Simulation summary

tetragonal GdPt$_2$In$_5$Sn$_2$ (I4/mmm)
functional: r²SCAN
largest local moment: 7.15 μB
μ$_{0M}$: 0.00 T
spin polarization ratio at the Fermi energy (absolute value): 0.00 %
energy of the lowest non-ferromagnetic order relative to the ferromagnetic state: -17 meV per magnetic atom

orthorhombic LaNi$_4$Al (Cmmm)
functional: r²SCAN
V/N: 14.6 A^3/atom